DFT results

Q: What does RPBE//rev-vdW-DF2 give for dissociation of adsorbed cyclo[CH(CH2CH3)CH2CH2CH2CH2CH2] into cyclo[C(CH2CH3)CH2CH2CH2CH2CH2]* and H* on Mo(110) (remark: the reactant is unbound in this method, so this means little)?
A: The energy barrier for the surface reaction from the adsorbed initial state is 1.47 eV.